Calculations on the V_Ta⁰ defect in tetragonal TiTaNbCo₉ (space group P4mm) (48-atom simulation cell, with respect to the elemental phases) with GGA-PBEsol yield a defect formation enthalpy ΔH_f of 4.6 eV.
Calculations on orthorhombic PdNi₅Te₄Se₄ (space group Imm2) with MACE-MPA-0 (machine-learned potential) yield a bulk modulus B of 82 GPa.
With r²SCAN, we obtain for tetragonal ordered CdS₀.₂₅Se₀.₅Te₀.₂₅ (space group I-42m) a ΔE_f of -0.7 eV/atom.
Calculations on a (0001)-oriented film of Ni₂Sn₃ (thickness ~12 Å, Al replacing the outermost Sn atoms) with HSE12s yield a calculated energy gap of 0.0 eV.
Calculations on cubic NiAlGe (space group F-43m) with GGA-PBEsol yield a ΔE_f of -0.5 eV/atom.
Calculations on Zn substituting for In in Mg2InGa (space group P4/mmm) (8.33% Zn) with HSEsol (remark: doubtful) yield a density of states within about 0.4 eV of the Fermi energy of 0.297 states/eV per atom.
Calculations on the V_N⁰ defect (next to 2 Ti and 4 Zr) in orthorhombic ordered Zr₀.₇₅Ti₀.₂₅N (space group Cmmm) (32-atom host supercell) with r²SCAN yield an average outward displacement of the defect's nearest neighbors of 0.070 Å and a greatest distance moved by any host atom of 0.127 Å.
Calculations on a (001)-oriented film of RbNaCdO₂ (~7 Å thick, indexed on the ordered crystal's axes, outermost Rb replaced by Tl) with HLE17 yield an IP of 5.3 eV.
With GGA-PBEsol, we obtain for cubic SnCoGe (space group F-43m) an average volume per atom of 17 Å^3/atom.
Calculations on the (100) surface of tetragonal BaCuPS₄ (space group I-4) (slab thickness = 10.1 Å) with GGA-PBEsol yield a calculated minimum direct band gap of 1.925 eV.
With HSE, we obtain for a neutral Cu-on-Si antisite in TiCuGeSi (space group P4/nmm) (32-atom cell) a density of states within about 0.4 eV of the Fermi energy of 0.377 states/eV per atom.
Calculations on monoclinic Na₅NpO₆ (space group C2/m) with HSE yield a calculated widest band gap in the vicinity of the Fermi level of 3.303 eV and a calculated energy gap between occupied and unoccupied states of 3.303 eV.
With HISS, we obtain for the Pb_Ta defect (next to 8 Nb) in trigonal Ta₄Nb₅ (space group P-3m1) (1-in-16 replacement) a density of states within about 0.4 eV of the Fermi energy of 0.967 states/eV per atom.
With SevenNet-0 (machine-learned potential), we obtain for the V_Se⁰ defect (next to 3 Pb and 3 Sn) in trigonal Pb₂SnSe₂Te (space group P3m1) (24-atom simulation cell, with respect to the elemental phases) a defect formation enthalpy ΔH_f of 1.5 eV.
Calculations on Ta substituting for Ga in chalcopyrite AgGaS2 (space group I-42d) (1 in 10) with r²SCAN yield an energy of substitution of 1.5 eV.
With HSE, we obtain for tetragonal Au₆CuIn₂ (space group P4₂/mnm) (remark: doubtful: it includes the strain energy of another functional's geometry) a ΔE_f of -0.1 eV/atom.
Calculations on orthorhombic NiO₂F (space group C222₁) with GGA-PBEsol yield a lattice parameter a of 5.231 Å, a b of 6.115 Å, a c lattice constant of 4.681 Å, a density of 4.865 g cm⁻³, a mean nearest-neighbour distance of 1.596 Å and a minimum distance between any two atoms of 1.320 Å.
With GGA-PBEsol, we obtain for Se substituting for Br in hexagonal LaBr3 (space group P63/m) (1 in 18) a total spin magnetic moment of the cell of 1 Bohr magnetons and a highest spin moment of any atom of 0.538 Bohr magnetons.
Calculations on the Co_Ni defect in rhombohedral LaNi₂Ga (space group R-3m) (1-in-16 replacement) with SevenNet-0 (machine-learned potential) yield an energy of substitution of 0.5 eV.
With GGA-PBEsol, we obtain for tetragonal Ru₂NiGeSi₂ (space group P4/mmm) a lowest optical-branch frequency at the BZ center (negative for an imaginary mode) of 102.6 1/cm.
Calculations on the (110) surface of tetragonal Fe₆PtPdNi₂ (space group P4mm) (slab thickness = 3.7 Å) with PBEsol+DMFT yield a calculated energy gap of 0.0 eV.
Calculations on the Sr_Ca defect in tetragonal CaPd₆Bi (space group P4/mmm) (1-in-4 replacement) with HSE yield a density of states within about 0.4 eV of the Fermi energy of 0.263 states/eV per atom.
Calculations on rhombohedral PtCu₆ (space group R-3) with HSE12s yield a density of states within about 0.4 eV of the Fermi energy of 0.229 states/eV per atom.
With HSE, we obtain for a (11-20) film of La2PtPd (about 8 Å thick ({110} on the underlying cubic axes), with Gd for the outermost La) a magnetic moment per atom of 1.9 μB/atom.